Computed values

Calculations on ScY2AlN4 (R-3m) with r²SCAN yield an enthalpy of formation of -1.8 eV per atom.